DFT results

DFT-HSE06 run on 3R-MoS2 (space group R3m, rhombohedral), interstitial palladium atom (Pd(i)) (remark: a lower state may be missing; a further charge may be stable; this method missed its lab check) finished: sole stable charge state = 0.00 e